DFT results

| Crystal | Symmetry | System | Functional | Remark | Result |
|---|---|---|---|---|---|
| tetragonal TiPbO3 | - | +1.5% uniaxial deformation along [110], cell otherwise fixed | PBE | - | mean distance to the nearest neighbour 1.993 Å; shortest distance from O to its first shell of neighbours 1.738 Å; longest distance from O to its first shell of neighbours 2.002 Å |
| WHfS3Se | - | sheet, on the lattice of WMoS3Se | PBE | - | mean distance to the nearest neighbour 2.450 Å; height between the outermost atoms 3.426 Å; mean distance from the Hf site to its 6 nearest neighbours 2.516 Å |
| Cu2NF | P-4m2 | +3.6% uniaxial deformation along [110], cell otherwise fixed | PBE | - | mean distance to the nearest neighbour 1.978 Å; shortest distance from N to its first shell of neighbours 1.898 Å; longest distance from N to its first shell of neighbours 1.898 Å |
| CrTaN2 | P-6m2 | with the lattice vectors of TaVN2 | PBEsol | - | mean distance to the nearest neighbour 2.112 Å; mean distance from the Cr site to its 6 nearest neighbours 2.086 Å |
| CdZnO2 | R3m | +2.25% shear strain between [11-20] and [0001] | PBEsol | - | mean distance to the nearest neighbour 2.017 Å; shortest distance from Zn to its first shell of neighbours 1.937 Å; longest distance from Zn to its first shell of neighbours 2.033 Å |
| Zn4CdO5 | Cm | +1.6% equibiaxial strain in (001), other strain components zero | PBEsol | - | mean distance to the nearest neighbour 2.011 Å; shortest distance from Zn to its first shell of neighbours 1.975 Å; longest distance from Zn to its first shell of neighbours 2.010 Å |
| BN | Fmm2 | +2.4% uniaxial deformation along [100], cell otherwise fixed | rev-vdW-DF2 | - | mean distance to the nearest neighbour 1.455 Å; shortest distance from N to its first shell of neighbours 1.455 Å; longest distance from N to its first shell of neighbours 1.473 Å |
| LiGaIr4O8 | F-43m | on the lattice of LiInIr4O8 | PBE | - | mean distance to the nearest neighbour 2.095 Å; mean distance from the Ga site to its 4 nearest neighbours 2.168 Å |
| Ga2In2SeTe3 | Fmm2 | +2.4% equibiaxial strain in (001), other strain components zero | PBE | - | mean distance to the nearest neighbour 2.798 Å; shortest distance from Ga to its first shell of neighbours 2.473 Å; longest distance from Ga to its first shell of neighbours 2.699 Å |
| Mn2CaPAs | P3m1 | - | PBE | doubtful | mean distance to the nearest neighbour 2.501 Å; shortest distance from P to its first shell of neighbours 2.317 Å |
| VTi4CN4 | Immm | +1.6% equibiaxial strain in (001), other strain components zero | r²SCAN | - | mean distance to the nearest neighbour 2.123 Å; shortest distance from N to its first shell of neighbours 2.124 Å; longest distance from N to its first shell of neighbours 2.169 Å |
| MnNaAsO4 | Pnma | applied [010]–[100] shear of +3.6% | PBE | not the ground state | mean distance to the nearest neighbour 1.865 Å; shortest distance from As to its first shell of neighbours 1.703 Å; longest distance from As to its first shell of neighbours 1.740 Å |
| Ti3VWC5 | R3m | +3% shear strain between [0001] and [1-100] | PBE | - | mean distance to the nearest neighbour 2.112 Å; shortest distance from C to its first shell of neighbours 2.074 Å; longest distance from C to its first shell of neighbours 2.191 Å |
| PbHgS2 | P3m1 | on the lattice of PbCdS2 | r²SCAN | - | mean distance to the nearest neighbour 2.621 Å; mean distance from the Hg site to its 4 nearest neighbours 2.564 Å |
| SnTiS4 | - | freestanding sheet | PBE | - | mean distance to the nearest neighbour 2.485 Å; height between the outermost atoms 2.905 Å; lattice constant a 3.549 Å; lattice constant b 6.300 Å; mean distance from the Ti site to its 6 nearest neighbours 2.469 Å |
| TiMgB4 | Pmmm | with the lattice vectors of MgScB4 | PBEsol | - | mean distance to the nearest neighbour 2.006 Å; mean distance from the Ti site to its 12 nearest neighbours 2.490 Å |